First-principles data

acetylacetone (enol) adsorbed on fluorinated monoclinic HfO2(-111), with 18.3 F per nm², coverage 0.76 per nm², intact
functional: r²SCAN+rVV10
remark: the surface is metastable, as it has a lower form; a bond of the surface opens
shortest bond from adsorbate O to surface Hf: 1.98 Å
shortest hydrogen bond (O-H···F, from the adsorbate's H to the acceptor): 1.75 Å
largest change in O-H bond length on adsorption: -0.046 Å
largest change in C-O bond length on adsorption: 0.041 Å
largest change in C-C bond length on adsorption: -0.034 Å

gaseous RuBr2, name: ruthenium dibromide
functional: binary-encounter-Bethe (BEB) theory on Hartree-Fock orbitals with an ωB97M-V threshold
remark: not checked against measurements; Hartree-Fock's electronic state may differ from DFT's
peak total electron-impact ionization cross section: 12.4 Å²
electron energy at the peak of the ionization cross section: 64 eV

hexagonal ruthenium metal (Ru) in P63/mmc, Co diffusion by exchange with a vacancy, substituting for Ru, as a complex with a vacant Ru site
functional: DFT-r2SCAN
Bader charge of Co (in the lowest state): 0.22 e
magnetic moment of Co (in the lowest state): 1.74 μB
relaxation volume (in the lowest state): -6.1 Å³
shortest Co-Ru distance (in the lowest state): 2.60 Å

ruthenium adatom on free-standing monolayer hexagonal BN
functional: rev-vdW-DF2
remark: not checked against measurements
formation energy when neutral (from hcp Ru): 5.97 eV

the reaction SiHI* → SiH* + I* on NiSi(111)
functional: non-spin-polarized r²SCAN+rVV10//rev-vdW-DF2
remark: the same calculation in rev-vdW-DF2 missed its lab check; these minima needn't be the lowest
forward barrier from the local minimum just before the transition state: 0.283 eV
reverse barrier from the local minimum just after the transition state: 0.915 eV

Be-doped wurtzite Zn0.67Mg0.33O with Be on 8.33% of cation sites, zero external stress, random alloy modelled by one Zn28Mg16Be4O48 SQS
functional: r²SCAN+rVV10
effective coordination number of O: 3.8
mean bond length of O: 1.926 Å

gas-phase ion-pair formation e⁻ + CoH(chd) → Co(chd)⁺ + H⁻ + e⁻, chd: 1,3-cyclohexadiene
functional: r²SCAN-D4//ωB97X-D3(BJ)
remark: not checked against measurements
thermochemical threshold energy at 0 K: 8.47 eV

RuAl in Pm-3m, randomly placed interstitial O atoms, 11.8 per 100 lattice sites
functional: DFT-PBEsol
density of states at the Fermi level: 0.53 states/(eV atom)